adsorbate-free Cu(111), N atom (in NH; bonded to H, and to 3 Cu of the surface) of the adsorbed product of the step NH2* → NH* + H* (earlier: NH2 is adsorbed alone), adsorption density 1.14 nm⁻² by r2SCAN+rVV10 (remark: the product may have lower forms) -> d_N-H 1.01 Å, shortest N–Cu bond length to the surface 1.87 Å, length of the longest bond from nitrogen to surface copper 1.90 Å, height above the topmost non-hydrogen atom of the adsorbate-free surface 1.2 Å
dimerized Si(100) (2×1) fully covered by OH/H pairs, one per dimer, with the OH groups in line along one side of the row, N atom (in C6H19AlN3; bonded to H, 2 C and Al) of reacted Al(NMe2)3 (turned into C6H19AlN3 (with H from the slab, on O)), adsorption density 0.85 nm⁻² by r2SCAN+rVV10 (remark: the surface is metastable, as it has a lower form; other products may be lower) -> d_N-H 1.02 Å, d_N-C 1.48 Å, d_N-Al 2.01 Å, height above the topmost non-hydrogen atom of the adsorbate-free surface 2.3 Å
bare C54-TiSi2(001), N atom (bonded to H, C and Si, and to Si of the surface) of intact adsorbed SiH2(NHtBu)2, coverage 0.64 per nm² by r2SCAN+rVV10 (remark: the thin slab distorts; the surface is metastable, as it has a lower form; at best metastable, as a reacted form is lower) -> d_N-H 1.02 Å, d_N-C 1.50 Å, d_N-Si 1.84 Å, adsorbate–surface N–Si bond length 2.05 Å, height above the topmost non-hydrogen atom of the adsorbate-free surface 2.2 Å
fully NH-covered TiN(111), with NH on the N sites that continue the bulk lattice, surface N atom (bonded to H and Ti, and to N of the adsorbate; 1.1 Å above the adsorbate-free surface's top heavy atom) beside adsorbed atomic N, adsorption density 1.08 nm⁻² by r2SCAN+rVV10 (remark: an idealized termination; a bond of the surface opens) -> d_N-H 1.03 Å, d_N-Ti 2.14 Å, d(N_surf–N_ads) 1.36 Å